{"compound": "SnAuPd4", "space_group": "C2/m, monoclinic", "system": "ε_[001] = -0.75%, uniaxial", "method": "HSEsol", "density of states N(E) averaged over approximately EF ± 0.2 eV [states/eV per atom]": 0.295, "strain energy Es [meV atom⁻¹]": 0.252, "uniaxial stress (+ tensile, − compressive) [GPa]": -0.812}
{"compound": "TaSe2 (tantalum diselenide)", "space_group": "R-3m, rhombohedral", "system": "+3% equibiaxial strain in (0001)", "method": "HSE06+D3(BJ)", "density of states N(E) averaged over approximately EF ± 0.2 eV [states/eV per atom]": 0.484, "mean Fermi velocity ⟨vF⟩ [10⁵ m/s]": 5.694, "strain energy Es [meV atom⁻¹]": 19.56, "average of the two in-plane principal stresses (tension taken as positive) [GPa]": 4.943}
{"compound": "In4CuAg", "space_group": "P4/mmm, tetragonal", "method": "DFT-HSE06", "density of states N(E) averaged over approximately EF ± 0.2 eV [states/eV per atom]": 0.306}
{"compound": "Ti2RhSi2", "space_group": "P4/mbm", "method": "optB88-vdW", "density of states N(E) averaged over approximately EF ± 0.2 eV [states/eV per atom]": 0.593}
{"compound": "Zr4Hf", "space_group": "I4/m, tetragonal", "method": "rev-vdW-DF2", "density of states N(E) averaged over approximately EF ± 0.2 eV [states/eV per atom]": 1.522}
{"compound": "AgTiHf2", "space_group": "P4/mmm, tetragonal", "method": "WC", "density of states N(E) averaged over approximately EF ± 0.2 eV [states/eV per atom]": 0.929, "mean Fermi velocity ⟨vF⟩ [10⁵ m/s]": 2.609}
{"compound": "Au3Cu", "space_group": "Pm-3m", "system": "+3.6% shear strain between [110] and [001]", "method": "DFT-PBEsol", "remark": "doubtful: the k-mesh, or the interpolation on it, may be too coarse", "density of states N(E) averaged over approximately EF ± 0.2 eV [states/eV per atom]": 0.299, "mean Fermi velocity ⟨vF⟩ [10⁵ m/s]": 8.536}
{"compound": "In2GaN2As", "space_group": "P3m1", "method": "DFT-PBEsol", "density of states N(E) averaged over approximately EF ± 0.2 eV [states/eV per atom]": 0.092, "arithmetic mean of the Voigt and Reuss shear moduli [GPa]": 38.70, "Young's modulus (Voigt–Reuss–Hill average) [GPa]": 103.2, "stiffness matrix element C11 [GPa]": 166.8, "stiffness matrix element C12 [GPa]": 80.35, "stiffness matrix element C13 [GPa]": 61.99}
{"compound": "ZnNiRuSc", "space_group": "Pmmm, orthorhombic", "method": "HISS", "density of states N(E) averaged over approximately EF ± 0.2 eV [states/eV per atom]": 0.285, "mean Fermi velocity ⟨vF⟩ [10⁵ m/s]": 6.928}
{"compound": "BiAu2In", "space_group": "Pm, monoclinic", "method": "DFT-HSE06", "remark": "doubtful: it relaxed to a cell whose proportions differ from the given one's by over 8%", "density of states N(E) averaged over approximately EF ± 0.2 eV [states/eV per atom]": 0.354, "mean Fermi velocity ⟨vF⟩ [10⁵ m/s]": 9.570}
{"compound": "Ga3Zn3Hf", "space_group": "R-3m, rhombohedral", "method": "r²SCAN+SOC", "density of states N(E) averaged over approximately EF ± 0.2 eV [states/eV per atom]": 0.271}
{"compound": "PbSn3Rh2", "space_group": "Fmm2, orthorhombic", "system": "at a pressure of 3 GPa", "method": "r²SCAN+SOC", "density of states N(E) averaged over approximately EF ± 0.2 eV [states/eV per atom]": 0.379}